Simulation summary

Compound & Space group & System & Method & Remark & Result \\
\hline
InGaZnO4 & P2/m & Al on Ga's site next to N on O's site, Ga and Zn ordered in rows, charge +2, spin 1/2, on the O site with 2 Ga and 2 Zn at a mean 1.99 Å, about Cs symmetry, nucleus: Zn with 3 O at 1.97 to 1.98 Å and 1 N at 2.12 Å, 2.12 Å from the atom with the most spin, mean of 2 alike & HSE06 & - & quadrupole coupling constant of ⁶⁷Zn 17.2 MHz; η 0.42; local spin population from Voronoi analysis 0.035 electrons; spin-up minus spin-down s occupation in the atom's PAW sphere 0.005 electrons; p-orbital spin population in the atom's PAW sphere 0.014 electrons; d contribution to the site's PAW-sphere spin magnetisation 0.016 electrons \\
bare TiN(100) & - & tris(dimethylamino)(methyl)silane adsorbed, 1.16 nm² cell, gas at 10 Pa & transition-state theory on optB88-vdW//r2SCAN+rVV10 & not checked against measurements & log10 θ$_{mol}$,eq (fractional, non-reactive) at 250 °C -6.2 \\
wurtzite AlN & - & N on the Al site, charge -1, spin 1/2, about Cs symmetry, nucleus: Al with 4 N at 1.86 to 1.90 Å, 5.4 Å from the atom with the most spin, mean of 2 alike & DD-PBE0 on HSE06 geometries & the isotropic part lacks core polarization & ²⁷Al isotropic hyperfine coupling constant 1.97 MHz; ²⁷Al dipolar hyperfine coupling b (A$_∥$ = a$_{iso}$ + 2b) 0.21 MHz \\
initially unpassivated copper (111) surface with fluorine adsorbed to an areal density of 9.1 atoms/nm² & - & 0.66 nm² cell & r2SCAN+rVV10 & - & Q$_{Bader}$ (mean, before modification) of surface Cu that ends up bonded to 1 added F -0.03 e; ⟨q$_{Bader}$⟩ after modification, surface Cu coordinated by 1 added F 0.25 e; average initial length of the Cu–Cu back bonds left unbroken by the modification, for surface Cu atoms that bond to 1 added F 2.513 Å; average backbond length to Cu after the modification for surface Cu bound to 1 of the added F (intact backbonds only) 2.501 Å \\
O-transfer step from adsorbed MoOBr$_2$ to the Mo(110) surface, MoOBr$_2$* → MoBr$_2$* + O* & - & - & rev-vdW-DF2 & this method puts whole depositions too far uphill & reaction energy at infinite separation of the adsorbed species -0.72 eV \\
gas-phase dissociation RuH2(PF3)2⁺ (rearranged) → RuH2(PF3) + PF3⁺ & - & - & ωB97M-V//ωB97X-D3(BJ) & not checked against measurements & 0 K dissociation energy 4.84 eV \\
thermal ALD of MoSi2 on Si-terminated tetragonal MoSi2(112) from MoF6, then SiHCl3, then H2 & - & doses: 10 Pa for 2 s then 100 Pa for 10 s then 100 Pa for 10 s, with 5 s purges & a mean-field microkinetic model on optB88-vdW//rev-vdW-DF2 (worse than guessing on published processes) & this model missed its lab check; saturation is unsure, as dense layers rebuild the surface; no growth of MoSi2; that may be false, as this functional puts deposition too far uphill; not yet steady & net number of Mo atoms deposited per unit area per cycle at 100 °C 0.00 atoms/nm²; net number of Si atoms deposited per unit area per cycle at 100 °C -0.015 atoms/nm² \\
reaction RuO(cymene)* → Ru(cymene)* + O* on Ru(0001) & - & cymene: p-cymene & rev-vdW-DF2 & this method missed its lab check & E$_{TS}$ − E$_{IS}$, with the adsorbed reactant as initial state 0.15 eV \\